hydroxylated α-cristobalite SiO2(101) with 4.9 single silanols per nm², reaction O-H* + GaMe3 → O-GaMe2* + CH4 (first ligand exchange), slab model with a 1.63 nm² lateral cell; transition-state theory on HSE06-D3(BJ)//r2SCAN+rVV10 (remark: r2SCAN+rVV10 missed its lab check on barriers); common logarithm of the rate constant in s⁻¹ for the adsorbed reactant to cross the barrier at 300 °C 7.0; common logarithm of the rate constant in s⁻¹ for the adsorbed reactant to cross the barrier at 400 °C 7.9
4H-SiC(000-1) with bilayer-height steps and H termination away from the reaction site, reaction SiH3* + H* → SiH2* + H2(g) (elimination from an adsorbed fragment; the group's H leaves with the other site's H) at an atom of a step's edge and the lower terrace's nearest (Si-SiH3 and C-H), slab model with a 2.62 nm² lateral cell; transition-state theory on HSE06-D3(BJ)//r2SCAN+rVV10 (remark: not checked against measurements); log10 of k in 1/s for the activated step at a temperature of 1100 °C 1.6; log10 of k in 1/s for the activated step at a temperature of 1350 °C 3.3; log10 of k in 1/s for the activated step at a temperature of 1600 °C 4.6
Si(110) slab with the remaining surface sites capped by H atoms, reaction Si2Cl6(g) → Si2Cl5* + Cl* (dissociative adsorption) at two bonded surface atoms (bare Si and bare Si), simulation box cross-sectional area: 1.25 nm2; transition-state theory on r2SCAN+rVV10 (remark: this method missed its lab check on barriers); lg(k/s⁻¹) for passage over the barrier from the adsorbed state at 800 °C 10.5; lg(k/s⁻¹) for passage over the barrier from the adsorbed state at 1000 °C 10.7
otherwise H-terminated Si(001)-(2×1), reaction H* + Br* → HBr(g) (recombinative desorption) at the two atoms of one dimer (Si-H and Ge-Br), slab model with a 2.36 nm² lateral cell; transition-state theory on rev-vdW-DF2//r2SCAN+rVV10 (remark: r2SCAN+rVV10 missed its lab check on barriers; the products lie above the transition state; the saddle may be that of another motion); log10 of k in 1/s for the activated step at a temperature of 400 °C -2.5; log10 of k in 1/s for the activated step at a temperature of 600 °C 1.4; log10 of k in 1/s for the activated step at a temperature of 800 °C 3.8; log10 of k in 1/s for the activated step at a temperature of 1000 °C 5.5
fluorinated (10-10)-oriented wurtzite ZnO, fluorine areal density 11.9×10¹⁴ cm⁻², ligand transfer F* + HCOOH → HCOO* + HF, which hands HCOO to a top Zn atom (originally bonded to 4 F and 1 O), periodic surface cell, 1.34 nm² in area; transition-state theory on r2SCAN+rVV10 (remark: this method missed its lab check on barriers; a lower path may exist; the products lie above the transition state; the surface is metastable, as it has a lower form); lg(k/s⁻¹) at 150 °C, reactant already adsorbed 7.2; lg(k/s⁻¹) at 250 °C, reactant already adsorbed 8.2; lg(k/s⁻¹) at 350 °C, reactant already adsorbed 8.9
β-Si3N4(0001), surface coverage 6.0 NH2 nm⁻² and 6.0 NH nm⁻², reaction N-TaCl4* + NH3 → N-TaCl3(NH2)* + HCl (co-reactant's ligand exchange; following N-H* + TaCl5 → N-TaCl4* + HCl; the grafted Ta is bonded to one N of the surface; one surface proton has also moved), slab model with a 1.50 nm² lateral cell; transition-state theory on HSE06-D3(BJ)//r2SCAN+rVV10 (remark: r2SCAN+rVV10 missed its lab check on barriers; the products lie above the transition state; the saddle may be that of another motion); common logarithm of the rate constant in s⁻¹ for the adsorbed reactant to cross the barrier at 400 °C 3.4
hydroxylated monoclinic HfO2(-111), with 2.3 terminal OH and 2.3 bridging OH per nm², reaction O-Hf(NEtMe)3* + O3 → O-Hf(NEtMe)2(NMeCHMe-OOOH)* (oxidant's insertion; following O-H* + Hf(NEtMe)4 → O-Hf(NEtMe)3* + HNEtMe; the grafted Hf is bonded to two O of the surface), 1.31 nm² cell; transition-state theory on RPBE//r2SCAN+rVV10 (remark: not checked against measurements; a barrierless path may exist; a higher saddle may lie on the way; a lower path may exist; a spin crossing wasn't calculated; one determinant describes ozone poorly); log10 k (s⁻¹) for barrier crossing starting from an intermediate, 100 °C 1.0; log10 k (s⁻¹) for barrier crossing starting from an intermediate, 200 °C 3.4; log10 k (s⁻¹) for barrier crossing starting from an intermediate, 300 °C 5.0; log10 k (s⁻¹) for barrier crossing starting from an intermediate, 400 °C 6.1
otherwise H-covered Ge(001)-2×1, reaction Cl* + H* → HCl(g) (recombinative desorption; both atoms leave one Ge atom) with both atoms from the first of two neighbouring top atoms that aren't dimerised (GeH-Cl and GeH-H), 2.56 nm² cell; transition-state theory on RPBE//r2SCAN+rVV10 (remark: r2SCAN+rVV10 missed its lab check on barriers); log10 of k in 1/s for the activated step at a temperature of 300 °C 0.1; log10 of k in 1/s for the activated step at a temperature of 400 °C 2.2; log10 of k in 1/s for the activated step at a temperature of 500 °C 3.7
W(110) with 3.5 F per nm² on its terrace, etch step *WOF + *F → WOF2(g) (the W is an adatom, and takes F from the terrace), 1.13 nm² cell; transition-state theory on rev-vdW-DF2//r2SCAN+rVV10 (remark: not checked against measurements; the products lie above the transition state); log10 of the rate constant of the barrier-crossing step at 25 °C, with k in s⁻¹ 1.8; log10 of the rate constant of the barrier-crossing step at 250 °C, with k in s⁻¹ 6.5; log10 of the rate constant of the barrier-crossing step at 600 °C, with k in s⁻¹ 9.1
Pt(111) at a terrace loading of 3.7 F/nm², etch step *PtF + *F → PtF2(g) (the Pt is an adatom, and takes F from the terrace), periodic surface cell, 1.07 nm² in area; transition-state theory on RPBE//r2SCAN+rVV10 (remark: not checked against measurements; a higher saddle may lie on the way; its electronic state is in doubt; the products lie above the transition state); log10 of the rate constant of the barrier-crossing step at 25 °C, with k in s⁻¹ 7.5; log10 of the rate constant of the barrier-crossing step at 250 °C, with k in s⁻¹ 9.5; log10 of the rate constant of the barrier-crossing step at 600 °C, with k in s⁻¹ 10.5
clean Rh(111), reaction F* + BF2* → BF3 (ligand's removal by a reducing agent's fragment; following BF3 → BF2* + F*; the grafted B is bonded to two Rh of the surface), slab model with a 0.99 nm² lateral cell; transition-state theory on rev-vdW-DF2//r2SCAN+rVV10 (remark: not checked against measurements; its electronic state is in doubt; r2SCAN+rVV10's magnetism here may be an artefact); log10 of k in 1/s for the activated step at a temperature of 100 °C 11.3; log10 of k in 1/s for the activated step at a temperature of 200 °C 11.5; log10 of k in 1/s for the activated step at a temperature of 300 °C 11.7; log10 of k in 1/s for the activated step at a temperature of 400 °C 11.8
Ir(111) at a terrace loading of 8.8 F/nm², etch step *IrF4 + *F → IrF5(g) (the Ir is an adatom, and takes F from the terrace), periodic surface cell, 1.02 nm² in area; transition-state theory on r2SCAN+rVV10 (remark: not checked against measurements; its electronic state is in doubt; the products lie above the transition state); log₁₀ k at 25 °C (k in s⁻¹, from the initial state) 1.8; log₁₀ k at 250 °C (k in s⁻¹, from the initial state) 6.5; log₁₀ k at 600 °C (k in s⁻¹, from the initial state) 9.0
bare AlN(10-10), etch step *NH2 + *NH → *N + NH3(g) (NH3 forming from NH2 and a neighbouring NH; once the site has reacted with 3 HCl), 0.93 nm² cell; transition-state theory on r2SCAN+rVV10 (remark: not checked against measurements; the initial surface may have a lower form; the products lie above the transition state); log10 of the rate constant of the barrier-crossing step at 25 °C, with k in s⁻¹ -37.7; log10 of the rate constant of the barrier-crossing step at 250 °C, with k in s⁻¹ -15.6; log10 of the rate constant of the barrier-crossing step at 600 °C, with k in s⁻¹ -3.8
Cu(100) at a terrace loading of 1.0 Br/nm², etch step *Cu + *Br → CuBr(g) (the Cu is an adatom, and takes Br from the terrace), periodic surface cell, 1.01 nm² in area; transition-state theory on RPBE//r2SCAN+rVV10 (remark: not checked against measurements; the products lie above the transition state); log10 of the rate constant of the barrier-crossing step at 25 °C, with k in s⁻¹ 10.5; log10 of the rate constant of the barrier-crossing step at 250 °C, with k in s⁻¹ 11.2; log10 of the rate constant of the barrier-crossing step at 600 °C, with k in s⁻¹ 11.6
Co(0001) at a terrace loading of 4.8 F/nm², etch step *CoF + *F → CoF2(g) (the Co is an adatom, and takes F from the terrace), periodic surface cell, 0.84 nm² in area; transition-state theory on RPBE//r2SCAN+rVV10 (remark: not checked against measurements; the products lie above the transition state); log₁₀ k at 25 °C (k in s⁻¹, from the initial state) 9.2; log₁₀ k at 250 °C (k in s⁻¹, from the initial state) 10.9; log₁₀ k at 600 °C (k in s⁻¹, from the initial state) 11.9
2×1-reconstructed clean Si(001) surface at +3.0% biaxial in-plane strain, reaction Al (second layer) + Si (top layer) → Al (top layer) + Si (second layer) (direct exchange between the top two layers; the two bonded atoms swap places directly, with no adatom or vacancy to help), slab model with a 2.51 nm² lateral cell; transition-state theory on r2SCAN+rVV10 (remark: not checked against measurements; a bare dimer is flat rather than buckled in some state; its electronic state is in doubt; on this stretched face a flat dimer may be lower); log10 k (s⁻¹) for barrier crossing starting from an intermediate, 400 °C -0.2; log10 k (s⁻¹) for barrier crossing starting from an intermediate, 600 °C 2.9; log10 k (s⁻¹) for barrier crossing starting from an intermediate, 800 °C 4.9; log10 k (s⁻¹) for barrier crossing starting from an intermediate, 1000 °C 6.3
Re(0001) at a terrace loading of 3.8 F/nm², etch step *ReF3 + *F → ReF4(g) (the Re is an adatom, and takes F from the terrace), periodic surface cell, 1.05 nm² in area; transition-state theory on r2SCAN+rVV10 (remark: not checked against measurements; a structure isn't fully relaxed; the path was followed in a higher electronic state; the products lie above the transition state); log10 k (k in s⁻¹) at 25 °C, starting from an intermediate -0.4; log10 k (k in s⁻¹) at 250 °C, starting from an intermediate 5.4; log10 k (k in s⁻¹) at 600 °C, starting from an intermediate 8.5
bare AlN(10-10), reaction Ga (adatom) + Al (top layer) → Ga (top layer) + Al (adatom) (an adatom's exchange into the top layer), slab model with a 1.23 nm² lateral cell; transition-state theory on r2SCAN+rVV10 (remark: not checked against measurements); log10 of k in 1/s for the activated step at a temperature of 1100 °C 3.7; log10 of k in 1/s for the activated step at a temperature of 1350 °C 5.0; log10 of k in 1/s for the activated step at a temperature of 1600 °C 6.0
clean Si0.75Ge0.25(001)-2×1, strained to the lattice of Si (−1.0%), reaction Ge (adatom) + Si (top layer) → Ge (top layer) + Si (adatom) (an adatom's exchange into the top layer), 2.36 nm² cell; transition-state theory on rev-vdW-DF2//r2SCAN+rVV10 (remark: not checked against measurements; a spin crossing wasn't calculated; one random arrangement of the alloy); log10 of k in 1/s for the activated step at a temperature of 400 °C 4.2; log10 of k in 1/s for the activated step at a temperature of 600 °C 6.3; log10 of k in 1/s for the activated step at a temperature of 800 °C 7.5; log10 of k in 1/s for the activated step at a temperature of 1000 °C 8.4